{"compound": "NiSi", "space_group": "Pnma, no. 62", "system": "nickel-site gallium, Δμ_i ≤ 0 and vacancy E_f ≥ 0 as the only bounds on the rich limits, no limits from other compounds", "method": "RPBE on r2SCAN geometries", "remark": "not checked against measurements", "solution energy (Ni-rich, Ga from bulk Ga) [eV]": 2.62, "solution energy (Si-rich, Ga from bulk Ga) [eV]": 1.70}
{"compound": "excess Ru atom in borophosphosilicate glass with B/Si = 3/14 and P/Si = 2/14", "system": "total charge +3, E_F halfway between the band edges, sample mean over cells with the metal at each cell's lowest-energy site", "method": "r2SCAN+rVV10 on r2SCAN geometries", "remark": "not checked against measurements; the glass is a bond-switching model", "solution energy (against bulk Ru) [eV]": 8.91, "solution energy (against a free Ru atom) [eV]": 2.24}